First-principles data

* CGa₂S (space group P3m1, #156), +1% (0001) biaxial strain: LDA E(ε) − E(0) 2.723 meV/atom, average in-plane stress (tensile positive) 2.760 GPa
* SrCaZrTiO6 (space group I-4), +2% uniaxial strain along [100], other dimensions held: PET-MAD-S 1.6+D3(BJ) (machine-learned potential) E(ε) − E(0) 4.048 meV/atom, uniaxial stress (tension positive) 5.149 GPa
* ε-InSe, -2% (0001) biaxial strain: PBE+D3(BJ) E(ε) − E(0) 6.519 meV/atom, average in-plane stress (tensile positive) -1.672 GPa
* CIn₂KSb (space group P4mm, #99), +3% (001) biaxial strain: GGA-PBE (remark: doubtful) E(ε) − E(0) 11.84 meV/atom
* NiAl7 (space group C2/m), -2.25% biaxial strain in the (001) plane, other dimensions held: EAM (force field) E(ε) − E(0) 9.943 meV/atom, average in-plane stress (tensile positive) -5.071 GPa
* Sn2GeSi7 (space group Imm2), +4.5% shear strain between [001] and [100]: MS2 E(ε) − E(0) 9.065 meV/atom, stress in shear 2.826 GPa
* HgS (space group P63mc), +2.25% biaxial strain in the (0001) plane, other dimensions held: WC E(ε) − E(0) 10.59 meV/atom, average in-plane stress (tensile positive) 2.763 GPa
* CoMoRe₆ (space group P-6m2, #187), +3% biaxial (11-20) strain at constant perpendicular cell length: GGA-PBEsol E(ε) − E(0) 60.28 meV/atom, average in-plane stress (tensile positive) 21.17 GPa